{"compound": "C₂₈H₃₂ZnO₉", "space_group": "C2", "method": "LDA", "theoretical smallest direct gap [eV]": 2.785}
{"compound": "RuPt₂NiAl₄", "space_group": "Cmmm", "system": "-1% equibiaxial strain in (010)", "method": "PET-OMat-S (machine-learned potential)", "volume [Å³ per atom]": 13.6}
{"compound": "Mg₂BeCd₃Te₆", "space_group": "P3m1", "method": "HSE06", "energy of formation [eV per atom]": -0.66}
{"compound": "permingeatite (Cu₃SbSe₄)", "system": "+2% [001] uniaxial strain, lateral dimensions fixed", "method": "optB88-vdW", "density of states within about 0.2 eV of the Fermi level [states/eV per atom]": 0.331}
{"compound": "Ti₇Co", "space_group": "Im-3m", "method": "PET-OMat-S (machine-learned potential)", "shear modulus (Hill average) [GPa]": 18.05, "Young's modulus (Hill average) [GPa]": 51.30, "elastic constant C11 [GPa]": 127.3, "elastic constant C12 [GPa]": 99.47, "elastic constant C44 [GPa]": 21.47, "Poisson's ratio (Hill average)": 0.421}
{"compound": "Pd₈Tl", "space_group": "I4/mmm", "method": "optB88-vdW", "density of states within about 0.2 eV of the Fermi level [states/eV per atom]": 1.227}
{"compound": "Sn₃Se₃S₂Te", "space_group": "Cm", "method": "r2SCAN+D3(BJ)", "density [g/cm³]": 5.502, "mean distance to the nearest neighbour [Å]": 2.656, "lattice constant a [Å]": 6.617, "lattice constant b [Å]": 11.46, "lattice constant c [Å]": 6.247, "β of the conventional cell [°]": 90.85}
{"compound": "MnFeNi₂", "space_group": "Pmmm", "system": "uniaxial strain ∥ [001]: +1.5%", "method": "SevenNet-l3i5 (machine-learned potential)", "remark": "not the ground state", "energy relative to the unstrained cell [meV/atom]": 0.585, "uniaxial stress, positive in tension [GPa]": 0.905}